Computed values

## tetragonal RbCsBrI [P4/mmm], -3% [100] uniaxial strain
PBEsol results
lattice constant c: 7.206 angstrom
density: 3.668 g/cm3
average nearest-neighbor distance: 3.603 angstrom
minimum distance from Cs to its nearest neighbors: 3.603 angstrom
largest Cs–ligand distance in the first coordination shell: 3.657 angstrom
mean ε_trans: 1.094 %

## rhombohedral Co6Mo7 [R-3m], +1.5% [1-100] uniaxial strain
r²SCAN results
lattice constant c: 25.54 angstrom
density: 10.10 g/cm3
average nearest-neighbor distance: 2.456 angstrom
minimum distance from Co to its nearest neighbors: 2.320 angstrom
largest Co–ligand distance in the first coordination shell: 2.920 angstrom
mean ε_trans: -0.470 %

## tetragonal SnAuCu [I4/mmm], +2.4% [100] uniaxial strain
r²SCAN results
lattice constant c: 12.65 angstrom
density: 11.50 g/cm3
average nearest-neighbor distance: 2.676 angstrom
minimum distance from Au to its nearest neighbors: 2.632 angstrom
largest Au–ligand distance in the first coordination shell: 2.957 angstrom
mean ε_trans: -0.734 %

## Nb4W5Mo [P4/mmm], -2.4% uniaxial strain along [100]
r²SCAN results
lattice constant c: 16.20 angstrom
density: 14.00 g/cm3
average nearest-neighbor distance: 2.767 angstrom
minimum distance from W to its nearest neighbors: 2.741 angstrom
largest W–ligand distance in the first coordination shell: 3.269 angstrom
mean ε_trans: 0.681 %